DFT results

Calculations on tetragonal Cd2AsBr (space group I-42d, tetragonal) with DFT-PBEsol yield a hole mass (harmonic mean over directions) of 0.756 m_e, a shear modulus (Hill average) of 9.38 GPa, a Young's modulus (Hill average) of 25.82 GPa, an elastic constant C11 of 38.56 GPa and an elastic constant C12 of 31.66 GPa.

With DFT-HSE06, we obtain for CuAu-type CuInS2 a lowest optical phonon at the zone centre (negative if imaginary) of 68.61 cm⁻¹.

Calculations on cubic Zr3VO (space group Pm-3m, cubic) with DFT-HSE06 yield a formation energy of -0.98 eV/atom.

Calculations on tetragonal CaPdZnGa2 (space group I-4m2, tetragonal) with DFT-r2SCAN yield a density of 6.197 g/cm³, a mean distance to the nearest neighbour of 2.665 Å, a lattice constant a of 4.234 Å, a lattice constant c of 10.50 Å and a mean distance from the Zn site to its 4 nearest neighbours of 2.519 Å.

Calculations on SbAsN6 (space group R3) with PET-OMAD-S (machine-learned potential) yield a volume of 11.7 Å³/atom.

Calculations on tetragonal CsLiZnSe2 (space group I-4m2, tetragonal) with DFT-r2SCAN yield a volume of 26.0 Å³/atom.

Calculations on monoclinic TiRh2Al3 (space group Pm, monoclinic) with DFT-PBEsol yield a volume of 14.4 Å³/atom.

Calculations on CaFe2O4-type SrIn2O4 (-1% biaxial strain in the (010) plane) with DFT-r2SCAN yield a longest distance from In to its first shell of neighbours of 2.249 Å and a strain normal to the (010) plane of 0.663 %.

With DFT-PBEsol, we obtain for trigonal NaHgBiF6 (space group P3, trigonal) a calculated smallest direct gap of 3.667 eV.

With r²SCANh, we obtain for monoclinic LiMnO2 (space group P2/c, monoclinic) a calculated band gap of 2.75 eV.

Calculations on trigonal Ba2CaSe3 (space group P-3m1, trigonal) with DFT-PBEsol (remark: without LO-TO splitting) yield a highest zone-center phonon of 213 cm-1.

Calculations on trigonal BaTa2O6 (space group P-31m, trigonal) (+1.6% biaxial strain in the (0001) plane) with PET-OMat-S (machine-learned potential) yield a mean lattice thermal conductivity at 300 K of 2.746 W/(m K), a lattice thermal conductivity across the c axis at 300 K of 3.407 W/(m K), a lattice thermal conductivity along the c axis at 300 K of 1.422 W/(m K) and a mean lattice thermal conductivity at 300 K with a single isotope of each element of 2.748 W/(m K).

With DFT-HSE06, we obtain for Sn5Ge4Si (space group Imm2) (+1.5% shear strain between [001] and [100]) an energy relative to the unstrained cell of 0.898 meV/atom and a shear stress of 0.673 GPa.

With DFT-HSE06, we obtain for YNiAuZn (space group R3m) (+1.5% biaxial strain in the (0001) plane) a density of states within about 0.2 eV of the Fermi level of 0.459 states/eV per atom, a mean Fermi velocity of 6.626 10⁵ m/s, an energy relative to the unstrained cell of 3.892 meV/atom and a mean in-plane stress, positive in tension of 2.212 GPa.

Calculations on tetragonal CoAg7 (space group I4/mmm, tetragonal) (on the lattice of CoPd7) with optB86b-vdW yield a magnetic moment of 0.17 μB/atom.

Calculations on rhombohedral CuAl4InO8 (space group R3m, rhombohedral) with DFT-PBEsol yield a calculated band gap of 0.41 eV.

With DFT-r2SCAN, we obtain for tetragonal IrO2 (space group P4_2/mnm, tetragonal) (-3.6% biaxial strain in the (110) plane, other dimensions held) a mean distance to the nearest neighbour of 1.908 Å, a shortest distance from Ir to its first shell of neighbours of 1.881 Å and a longest distance from Ir to its first shell of neighbours of 1.960 Å.

Calculations on orthorhombic WPt2Cu (space group Pmmm, orthorhombic) with SCAN yield a density of states within about 0.2 eV of the Fermi level of 0.605 states/eV per atom and a mean Fermi velocity of 5.083 10⁵ m/s.

Calculations on monoclinic Cu3AuAg8 (space group C2/m, monoclinic) with EAM (force field) yield a shear modulus (Hill average) of 36.86 GPa, a Young's modulus (Hill average) of 100.2 GPa, a highest zone-centre vibration of the computed cell of 190.3 cm⁻¹, a Poisson's ratio (Hill average) of 0.358, a longitudinal speed of sound in a polycrystal of 3.924 km/s and a transverse speed of sound in a polycrystal of 1.843 km/s.

Calculations on rhombohedral MgHfO3 (space group R-3, rhombohedral) with DFT-r2SCAN (remark: doubtful) yield a lattice thermal conductivity along the c axis at 300 K of 9.062 W/(m K).

With r²SCAN+D3(BJ), we obtain for monoclinic Hf3Se4Te2 (space group C2/m, monoclinic) a formation energy of -1.35 eV/atom.

Calculations on rhombohedral Na2SiSeO6 (space group R3, rhombohedral) (+2.25% biaxial strain in the (11-20) plane) with DFT-PBEsol yield an energy relative to the unstrained cell of 6.424 meV/atom and a mean in-plane stress, positive in tension of 4.113 GPa.

With DFT-r2SCAN, we obtain for Ta2VSiC4 (space group P3m1) (on the lattice of Ta2NbSiC4) a mean distance to the nearest neighbour of 2.004 Å and a mean distance from the V site to its 4 nearest neighbours of 2.015 Å.

With DFT-r2SCAN, we obtain for triclinic BaAuO4 (space group P-1, triclinic) (on the lattice of BaCuO4) a lowest optical phonon at the zone centre (negative if imaginary) of 70.76 cm⁻¹.